Task: estimate the r2SCAN+U result for Li2FeO4 (I-42d).
Answer: computed least direct gap 1.75 eV

Task: estimate the r²SCAN result for Pa2 Th1 U1 (I4/mmm).
Answer: volume 25.9 Å³ per atom

Task: estimate the r²SCAN result for Al2 O3 (Cmc21).
Answer: formation energy -3.21 eV per atom
Experiment gives Al2 O3 (α, R-3c) a formation enthalpy of -1669.8 kJ/mol, or -3.4613 eV/atom (298 K).

Q: What does r2SCAN+U give for Fe4 O10 Sr5 (I4/mmm)?
A: The volume is 13.9 Å³ per atom.

Task: estimate the GGA-PBE result for Mn3F8 (P-1).
Answer: computed least direct gap 0.18 eV

Task: estimate the r²SCAN result for La5 Ni1 Pb3 (P63/mcm).
Answer: largest atomic moment 0.06 μB, magnetisation 0.03 T, size of the spin polarisation at Fermi level 42 % and lead of parallel spins over the best other order 3 meV per magnetic atom

Task: estimate the r²SCAN result for Eu1 Ni1 Si3 (I4mm).
Answer: shear modulus 68 GPa and Young's modulus 168 GPa

Q: What does HSE give for Al1 Co1 Cu2 S4 (P-4m2)?
A: The band gap by HSE06 is 0.00 eV.

Q: What does HSE give for B2 Be2 O5 (C2/c)?
A: The computed least direct gap is 7.70 eV.

Q: What does r2SCAN+rVV10 give for Hf2IrI2 (R-3m)?
A: The density is 9.93 g/cm³, the energy above competing phases is 96 meV/atom, the cohesive energy is 5.65 eV/atom and the states at Fermi level is 0.53 per eV per atom.

Q: What does r²SCAN give for ScCuSn (F-43m)?
A: The density is 6.34 g/cm³, the energy above competing phases is -134 meV/atom, the cohesive energy is 4.33 eV/atom and the states at Fermi level is 0.14 per eV per atom.

Task: estimate the r2SCAN+U result for Cs1 F12 Ni4 (R3).
Answer: lead of parallel spins with both orders on one structure 14.8 meV per magnetic atom, change of the lead of parallel spins for each 1% more volume -0.24 meV per magnetic atom, excess volume of parallel spins over the opposed order -0.10 % and size of the moments with parallel spins over that in the opposed order 1.01